DFT results

LDA run on B2 LaMg finished: bulk modulus B = 40 GPa
r2SCAN run on Hg2LiS4Tl (I-42m, no. 121) finished: bulk modulus B = 45 GPa
SevenNet-l3i5 (machine-learned potential) run on CoGeRh2 (I4/mmm, no. 139) finished: bulk modulus B = 220 GPa
SevenNet-l3i5+D3(BJ) (machine-learned potential) run on Ba2LaNbO6 (C2/m, no. 12) finished: bulk modulus B = 123 GPa
SevenNet-0 (machine-learned potential) run on O6V2Y (C2/m, no. 12) (remark: doubtful: it relaxed to a cell whose proportions differ from the given one's by over 8%) finished: bulk modulus B = 103 GPa
PBEsol run on CdSnO3 (R32) finished: bulk modulus B = 152 GPa [experiment: CdSnO3 (phase not stated): bulk modulus 185 GPa]
PBEsol run on IrNiP (P4/nmm) finished: bulk modulus B = 271 GPa
PBEsol run on GaNi7 (I4/mmm, no. 139) finished: bulk modulus B = 220 GPa
MACE-MPA-0 (machine-learned potential) run on Cl6In2PbZn (R-3, no. 148) finished: bulk modulus B = 24 GPa
LDA run on CO2 phase V finished: bulk modulus B = 161 GPa [experiment: bulk modulus 136 GPa (V (partially collapsed β-cristobalite), EOS fit to 8-65 GPa data, XRD equation of state)]
r2SCAN run on AlC2Mo3 (P6_3/mmc, no. 194) finished: bulk modulus B = 226 GPa
PBEsol run on Cu2LiP2Yb (P-3m1, no. 164) finished: bulk modulus B = 98 GPa
GFN1-xTB (tight binding) run on Al3As4B (Cm, no. 8), in the Ga3BAs4 lattice finished: bulk modulus B = 51 GPa
HSE06 run on Cl3HgK (Pm-3m, no. 221) finished: bulk modulus B = 33 GPa
PET-OMat-S (machine-learned potential) run on InS2Sb (C2/m, no. 12) finished: bulk modulus B = 32 GPa
MACE-MPA-0 (machine-learned potential) run on La2PAs (P4/mmm) finished: bulk modulus B = 65 GPa
MACE-MPA-0 (machine-learned potential) run on CdHgTe2 (P-4m2, no. 115) finished: bulk modulus B = 35 GPa
HSE12s+SOC run on CsCl-type CaHg (Pm-3m) finished: bulk modulus B = 37 GPa
PET-OMat-S (machine-learned potential) run on CoRuSi3W (Pmm2, no. 25) finished: bulk modulus B = 184 GPa
rVV10 run on BaFSbSe2 (P2_1/c, no. 14) finished: bulk modulus B = 28 GPa
PBEsol run on Cd2Sn2Sr (P2_1/m, no. 11) finished: bulk modulus B = 48 GPa
GFN1-xTB (tight binding) run on Ag9Li (Pmmm) finished: bulk modulus B = 80 GPa
r2SCAN run on In4MnPd5 (P4/mmm, no. 123), in the Mg4MnPd5 lattice finished: bulk modulus B = 206 GPa
r2SCAN run on Au2Ga5InSr2 (C2, no. 5) finished: bulk modulus B = 67 GPa
MACE-MPA-0 (machine-learned potential) run on AgAuSnO2 (C2/c) finished: bulk modulus B = 35 GPa
MACE-MPA-0 (machine-learned potential) run on Re3S4Te4Zr (R3m, no. 160) finished: bulk modulus B = 56 GPa
SevenNet-0 (machine-learned potential) run on Ag2PbTe3 (Cmc2_1, no. 36) finished: bulk modulus B = 31 GPa
MACE-MPA-0 (machine-learned potential) run on Sc2Rh4Cu2B (I4/mmm) finished: bulk modulus B = 164 GPa
WC run on AsBa4Se3 (Pm-3m, no. 221) finished: bulk modulus B = 39 GPa
r2SCAN run on W5AlN6 (P3m1) finished: bulk modulus B = 297 GPa
PET-OMat-S+D3(BJ) (machine-learned potential) run on Cd5MgTe5S (Cm) finished: bulk modulus B = 43 GPa
PET-OMAD-S (machine-learned potential) run on As3Bi4Ga7 (R3m, no. 160) finished: bulk modulus B = 47 GPa